Computed values

Q: What does GGA-PBE give for Pb2AlNbO6 (P4/mmm) (+2% biaxial strain in the (001) plane)?
A: The relative change in the (001) interplanar spacing is -1.587 %.

Q: What does r²SCAN give for Mo2N (dimolybdenum nitride) (#141) (-2% isotropic strain within the (001) plane)?
A: The relative change in the (001) interplanar spacing is 2.301 %.

Task: estimate the GGA-PBEsol result for Ba2CaWS6 (#87) (-3% isotropic strain within the (001) plane).
Answer: relative change in the (001) interplanar spacing 2.281 %

Q: What does LDA give for TaTiN2 (P4/mmm) (+0.8% biaxial strain in the (001) plane)?
A: The relative change in the (001) interplanar spacing is -0.243 %.

Q: What does GGA-PBEsol give for SnSi2C3 (I-4m2) (-1.2% biaxial strain in the (001) plane)?
A: The relative change in the (001) interplanar spacing is 0.957 %.

Task: estimate the GGA-PBEsol result for cassiterite (tin dioxide) (+3% isotropic strain within the (001) plane).
Answer: relative change in the (001) interplanar spacing -1.881 %

Q: What does GGA-PBEsol give for MnCo3 (#123) (-1% isotropic strain within the (001) plane)?
A: The relative change in the (001) interplanar spacing is 1.379 %.

Q: What does GGA-PBE give for Mn3Co2Ni (#123) (+1.6% isotropic strain within the (001) plane)?
A: The relative change in the (001) interplanar spacing is -1.524 %.

Q: What does GGA-PBE give for Nb3Si (#82) (-1.5% isotropic strain within the (001) plane)?
A: The relative change in the (001) interplanar spacing is 1.502 %.

Task: estimate the GGA-PBEsol result for Sc2Te3 (scandium(III) telluride) (#15) (+2% isotropic strain within the (001) plane).
Answer: relative change in the (001) interplanar spacing -1.295 %

Q: What does GGA-PBEsol give for Hf4CrN5 (#87) (-3% isotropic strain within the (001) plane)?
A: The relative change in the (001) interplanar spacing is 1.079 %.

Q: What does GGA-PBE give for Mn3Fe3GaGe (P4mm) (+1.5% biaxial strain in the (001) plane)?
A: The relative change in the (001) interplanar spacing is -2.146 %.

Task: estimate the GGA-PBE result for Al2SnO5 (P-1) (-1.6% biaxial strain in the (001) plane).
Answer: relative change in the (001) interplanar spacing 1.365 %

Q: What does GGA-PBEsol give for Ta2Si3C5 (#119) (+1.6% isotropic strain within the (001) plane)?
A: The relative change in the (001) interplanar spacing is -1.589 %.

Task: estimate the GGA-PBEsol result for ordered YSc2.5Ga0.5N4 (#123) (+2% isotropic strain within the (001) plane).
Answer: relative change in the (001) interplanar spacing -1.125 %

Q: What does GGA-PBE give for CaF2 (calcium fluoride) (#136) (+3.6% isotropic strain within the (001) plane)?
A: The relative change in the (001) interplanar spacing is -2.282 %.

Q: What does GGA-PBE give for rutile vanadium dioxide (-2.4% isotropic strain within the (001) plane)?
A: The relative change in the (001) interplanar spacing is 1.804 %.

Task: estimate the LDA result for ordered Sn0.5Ge0.5S (#8) (+0.75% isotropic strain within the (001) plane).
Answer: relative change in the (001) interplanar spacing -0.660 %

Q: What does GGA-PBEsol give for Y5Ni2Bi (#140) (-2.4% isotropic strain within the (001) plane)?
A: The relative change in the (001) interplanar spacing is 4.222 %.

Task: estimate the GGA-PBE result for ordered Ca0.5Sr0.5TiO3 (#99) (+3% isotropic strain within the (001) plane).
Answer: relative change in the (001) interplanar spacing -3.429 %

Task: estimate the r²SCAN result for ordered Ge2.5Si0.5N4 (#82) (+2% isotropic strain within the (001) plane).
Answer: relative change in the (001) interplanar spacing -2.129 %

Q: What does GGA-PBEsol give for NaBiS2 (sodium bismuth sulfide) (#141) (+2% isotropic strain within the (001) plane)?
A: The relative change in the (001) interplanar spacing is -0.766 %.

Q: What does GGA-PBEsol give for ordered ZrGe0.5Si0.5S (#115) (-0.8% isotropic strain within the (001) plane)?
A: The relative change in the (001) interplanar spacing is 0.478 %.

Q: What does GGA-PBEsol give for Ba2TiSnO6 (#123) (+1.5% isotropic strain within the (001) plane)?
A: The relative change in the (001) interplanar spacing is -0.941 %.

Task: estimate the GGA-PBEsol result for ordered Mg0.5Zn0.5O (#123) (+1.5% isotropic strain within the (001) plane).
Answer: relative change in the (001) interplanar spacing -1.239 %

Task: estimate the GGA-PBEsol result for Ni6GaAl (P4/mmm) (+1.5% biaxial strain in the (001) plane).
Answer: relative change in the (001) interplanar spacing -1.957 %

Q: What does GGA-PBEsol give for SrAg2Si2 (#139) (+1% isotropic strain within the (001) plane)?
A: The relative change in the (001) interplanar spacing is -0.893 %.

Task: estimate the GGA-PBEsol result for HfZr4O10 (I4/m) (-0.75% biaxial strain in the (001) plane).
Answer: relative change in the (001) interplanar spacing 0.299 %

Q: What does GGA-PBE give for chalcopyrite CuInSe2 (I-42d) (-1% biaxial strain in the (001) plane)?
A: The relative change in the (001) interplanar spacing is 1.270 %.

Task: estimate the GGA-PBEsol result for Sr2AlTaO6 (strontium aluminum tantalate) (#123) (-1% isotropic strain within the (001) plane).
Answer: relative change in the (001) interplanar spacing 0.705 %

Q: What does r²SCAN give for VWGe2Si2 (P4/mmm) (-1% biaxial strain in the (001) plane)?
A: The relative change in the (001) interplanar spacing is 0.433 %.

Q: What does r²SCAN give for ordered Ba0.5Sr0.5Zr0.5Ti0.5O3 (#25) (+3% isotropic strain within the (001) plane)?
A: The relative change in the (001) interplanar spacing is -2.096 %.